Calculated properties

ordered Hf$_{0.5}$Ti$_{0.5}$Te$_{2}$ (P2/m, #10) by rVV10 -> heat of formation -0.69 eV per atom
manganese metasilicate (MnSiO$_{3}$) (R-3, #148) by vdW-DF2 -> heat of formation -2.27 eV per atom [observed: MnSiO3 (rhodonite, P-1): formation enthalpy = -1319 kJ/mol (298.15 K)]
CHfZr$_{3}$ (Pm-3m, #221) by hybrid DFT (HSE06) (remark: doubtful: it includes the strain energy of another functional's geometry) -> heat of formation -0.28 eV per atom
B$_{4}$NbV (Pmma, #51), (2+2) SL by DFT (PBEsol) -> heat of formation -0.76 eV per atom
Cl$_{6}$Rb$_{2}$Se (Fm-3m, #225) by DFT (r2SCAN) -> heat of formation -1.33 eV per atom
InAgGeTeS3 (P1) by DFT (r2SCAN) -> heat of formation -0.44 eV per atom
PdV (P4/mmm, #123) by DFT-LDA -> heat of formation -0.23 eV per atom
AsBiGa$_{2}$ (I-42d, #122) by hybrid DFT (HSE06) -> heat of formation -0.22 eV per atom
In$_{3}$NbO$_{4}$ (Imm2, #44) by DFT (r2SCAN) -> heat of formation -1.69 eV per atom
AsPtS (Pmn2$_{1}$, #31) by hybrid DFT (HSE06) (remark: doubtful: it includes the strain energy of another functional's geometry) -> heat of formation -0.43 eV per atom
PbSe$_{2}$Te$_{3}$Zn$_{4}$ (C2/m, #12) by PBEsol+D3(BJ) (remark: doubtful: it includes the strain energy of another functional's geometry) -> heat of formation -0.22 eV per atom
AgIn$_{4}$Ni (P4/mmm, #123) by SevenNet-0 (machine-learned potential) -> heat of formation -0.10 eV per atom